CH3I/PtSi(011), Si-terminated, axes b < a < c was studied in rev-vdW-DF2, where its smallest bond length between I of the adsorbate and Si of the surface equals 2.83 angstrom, its r_max(C–H), adsorbate-internal bonds equals 1.10 angstrom and its carbon–iodine bond length in the adsorbate equals 2.16 angstrom.
I2 adsorbed on Si-terminated tetragonal MoSi2(112) was studied in rev-vdW-DF2, where its smallest bond length between I of the adsorbate and Si of the surface equals 2.58 angstrom and its intramolecular I–I bond length of the adsorbed species equals 2.98 angstrom.